- bare Mo(110), reaction [CHO2]* + MoCl5 → Cl* + [CHO2]MoCl4* at a full inhibitor layer of HCOOH (bound by HCOOH → CHO2* + ½ H2; 7.2 per nm²), 1.54 nm² cell: optB88-vdW//r2SCAN+rVV10 (remark: not checked against measurements; from a constrained structure, not a true saddle; the adsorbed precursor is ionized, so this holds only at about one per cell; the constraint may raise the top) E_TS − E_IS, with the adsorbed state as initial state (IS) 1.07 eV
- Si(001)-(2×1)-H surface with SB steps (unrebonded), reaction BH3(g) + H* → BH2* + H2(g) (exchange with a surface group; the two bonds swap partners) at a surface Si atom at a step's edge, 4.73 nm² cell: rev-vdW-DF2//r2SCAN+rVV10 (remark: not checked against measurements; a higher saddle may lie on the way; the saddle covers only a later part of the step) surface reaction barrier from the adsorbed reactant, E_act 0.81 eV, apparent activation energy (TS relative to the separated reactants) 0.02 eV, activation energy of the reverse reaction starting from the adsorbed products 0.19 eV
- clean Ge(001)-2×1, reaction As (adatom) + Ge (top layer) → As (top layer) + Ge (adatom) (an adatom's exchange into the top layer), 2.56 nm² cell: rev-vdW-DF2//r2SCAN+rVV10 (remark: not checked against measurements) activation energy E_a 0.83 eV, E_a,rev 0.90 eV
- Si(110) with H termination away from the reaction site, reaction SiH2(g) → SiH2* (addition to dangling bonds; the Si atom bridges the two sites) at two bonded surface atoms (bare Ge and bare Ge), 1.25 nm² cell: r2SCAN+rVV10 (remark: this method missed its lab check on barriers; no saddle was found) ΔE‡ (from the start of the path) 0.00 eV
- β-Si3N4(0001) with 6.0 surface NH2 and 6.0 surface NH species per square nanometre, reaction N-H* + AlMe2(OiPr) → N-AlMe(OiPr)* + CH4 (first ligand exchange), 1.50 nm² cell: r2SCAN+rVV10 (remark: this method missed its lab check on barriers) surface reaction barrier from the adsorbed reactant, E_act 1.38 eV, apparent activation energy (TS relative to the separated reactants) -0.46 eV, activation energy of the reverse reaction starting from the adsorbed products 1.22 eV
- amorphous SiO2 surface with an OH density of 4.1 nm⁻², reaction O-H* + WCl5 → O-WCl4* + HCl, 1.45 nm² cell: optB88-vdW//r2SCAN+rVV10 (remark: r2SCAN+rVV10 missed its lab check on barriers; a lower path may exist; one patch of a glass that a learned potential made; the saddle may be that of another motion; the slab has a lower form) E_TS − E_IS, with the adsorbed state as initial state (IS) 0.60 eV, apparent barrier (transition state vs. separated reactants) -0.54 eV
- AlN(10-10) surface with one NH2 bonded to each topmost Al atom and one H to each topmost N atom, reaction N-AlMe(OiPr)* + N → N-AlMe(OCMe2)* + NH (hydrogen abstraction by a radical; following N-H* + AlMe2(OiPr) → N-AlMe(OiPr)* + CH4; the grafted Al is bonded to one N and one NH2 of the surface), 0.93 nm² cell: rev-vdW-DF2//r2SCAN+rVV10 (remark: not checked against measurements) E(TS) − E(adsorbed reactants) 0.28 eV, ΔE‡ relative to separated reactants 0.14 eV, E_a,rev (from adsorbed products) 0.11 eV, overall activation energy (maximum energy increase from any state to any later state, including desorption) 0.45 eV
- clean (100) surface of Cu, reaction SiMe3(NMe2) → SiMe3* + NMe2* (dissociative adsorption), 1.01 nm² cell: r2SCAN+rVV10 (remark: this method missed its lab check on barriers; a lower path may exist) surface reaction barrier from the adsorbed reactant, E_act 1.70 eV, apparent activation energy (TS relative to the separated reactants) 0.62 eV, E_a,rev 1.44 eV, max(E_j − E_i) over all states i and later states j of the reaction path 1.70 eV